Computed values

Task: estimate the DFT-LDA result for a nanosheet of BiAs5Se2Te7.
Answer: valence band maximum below the vacuum level 5.26 eV

Task: estimate the r2SCAN meta-GGA result for a nanosheet of SnSeTe (remark: doubtful).
Answer: valence band maximum below the vacuum level 5.31 eV

Task: estimate the DFT (PBEsol) result for a sheet of As2SeTe2.
Answer: valence band maximum below the vacuum level 4.90 eV

Task: estimate the HSE06@PBE result for a sheet of BN.
Answer: valence band maximum below the vacuum level 6.64 eV

Q: What does DFT-LDA give for a nanosheet of Al2TeSe (remark: doubtful)?
A: The valence band maximum below the vacuum level is 5.58 eV.

Q: What does HSEsol give for a nanosheet of tin diselenide?
A: The valence band maximum below the vacuum level is 6.55 eV.

Q: What does RPBE give for a nanosheet of SbInSeTe2 (remark: doubtful)?
A: The valence band maximum below the vacuum level is 4.65 eV.

Q: What does DFT (PBEsol) give for a sheet of MgHgCl4?
A: The valence band maximum below the vacuum level is 7.52 eV.

Q: What does r2SCAN meta-GGA give for a nanosheet of Hf4TiSe10 (biaxially strained in plane by +1%)?
A: The valence band maximum below the vacuum level is 5.92 eV.

Q: What does DFT (PBE) give for a nanosheet of SnBiSbTe4 (uniaxial strain of +3% in the sheet plane, transverse to the shortest primitive vector)?
A: The valence band maximum below the vacuum level is 5.06 eV.

Q: What does DFT (PBEsol) give for a nanosheet of BiAsSe2Te (remark: doubtful)?
A: The valence band maximum below the vacuum level is 5.77 eV.

Task: estimate the DFT (PBE) result for a nanosheet of WSeTe (remark: doubtful).
Answer: valence band maximum below the vacuum level 4.59 eV

Task: estimate the HSE06 hybrid DFT result for a nanosheet of tin monosulfide.
Answer: valence band maximum below the vacuum level 5.02 eV

Task: estimate the DFT (PBEsol) result for a nanosheet of indium monoselenide (+1.6% in-plane uniaxial strain perpendicular to the shortest lattice vector, other dimensions fixed).
Answer: valence band maximum below the vacuum level 5.96 eV

Task: estimate the revTPSS result for a nanosheet of WMoSe4 (biaxially strained in plane by +4.5%).
Answer: valence band maximum below the vacuum level 5.38 eV

Q: What does DFT (PBE) give for a nanosheet of WSSe (remark: doubtful)?
A: The valence band maximum below the vacuum level is 5.80 eV.

Task: estimate the revPBE result for a nanosheet of WMoTe4.
Answer: valence band maximum below the vacuum level 4.70 eV

Q: What does r2SCAN meta-GGA give for a nanosheet of BiSbSe3 (remark: doubtful)?
A: The valence band maximum below the vacuum level is 5.92 eV.

Q: What does r2SCAN meta-GGA give for a sheet of SnAsSe (on the lattice of GeAsSe)?
A: The valence band maximum below the vacuum level is 5.42 eV.

Q: What does HSE03 give for a sheet of TiPtSe4 (on the lattice of SnPtSe4)?
A: The valence band maximum below the vacuum level is 6.08 eV.

Q: What does r2SCAN+rVV10+SOC give for a sheet of MoSe2 (on the lattice of MoS2)?
A: The valence band maximum below the vacuum level is 5.32 eV.

Q: What does DFT (PBEsol) give for a nanosheet of HfSSe?
A: The valence band maximum below the vacuum level is 5.67 eV.

Q: What does DFT-LDA give for a nanosheet of Sb2SeTe2 (remark: doubtful)?
A: The valence band maximum below the vacuum level is 5.61 eV.

Task: estimate the rev-vdW-DF2 result for a nanosheet of molybdenum disulfide.
Answer: valence band maximum below the vacuum level 6.13 eV